First-principles data

VMoWS4 [Cm, monoclinic] by hybrid DFT (HSE06) (remark: not the ground state) => theoretical VBM–CBM gap 0.00 eV
ZrTiSi2 [Pmn21] by PET-MAD-S 1.6 (machine-learned potential) => bulk modulus K 132 GPa
CdNbPt2 [P4/mmm, tetragonal] by DFT (r2SCAN) => min. optical phonon freq. at Γ (imag. as negative) 83.72 1/cm
Ca2Mg2PAsI2 [P2/m, monoclinic] by DFT (PBEsol) => Ca–neighbour distance averaged over the 3 closest atoms 2.848 angstrom, Mg–neighbour distance averaged over the 3 closest atoms 2.625 angstrom